First-principles data

At the r2SCAN level, the (01-18) surface of Na2Mg(CO3)2 (space group R-3) shows a surface energy σ of 0.4 J/m^2. According to r²SCAN+rVV10, the (100) surface of CNSF5 (space group Pnma) has a surface energy σ of 0.2 J/m^2. According to r2SCAN, a (111)-oriented surface of SmCu₄Ag (space group #216) has a surface energy σ of 1.4 J/m^2. According to r2SCAN, the (110) surface of HfAl2Ge (space group I4/mmm) has a surface energy σ of 1.3 J/m^2. According to r2SCAN, the (100) LaPd<sub>6</sub>Cu<sub>6</sub> surface (space group Immm, No. 71) has a surface energy σ of 1.6 J/m^2. At the r2SCAN level, the (130) surface of Ti4CuO2 (space group Cmcm) shows a surface energy σ of 1.7 J/m^2. At the r2SCAN level, the (001) Sc<sub>4</sub>AgCd<sub>3</sub> surface (space group P4/mmm, No. 123) shows a surface energy σ of 1.4 J/m^2. At the r2SCAN level, the (111) surface of half-Heusler LiMgP (space group F-43m) (remark: may be polar) shows a surface energy σ of 0.8 J/m^2.